Simulation summary

We ran r2SCAN on Ca2ZnP (Amm2) and found that its field gradient Vzz (Zn) is -2.47 ×10²¹ V/m², its field gradient's asymmetry (Zn) is 0.96, its quadrupole coupling size (Zn) is 7.27 MHz, its highest NQR line (Zn) is 1.94 MHz, its field gradient Vzz (P) is -2.72 ×10²¹ V/m² and its field gradient's asymmetry (P) is 0.35.
We ran r2SCAN on Y3Ru2Ga9 (Immm) and found that its field gradient Vzz (Ru) is -2.18 ×10²¹ V/m², its field gradient's asymmetry (Ru) is 0.13, its quadrupole coupling size (Ru) is 24.2 MHz and its highest NQR line (Ru) is 7.25 MHz.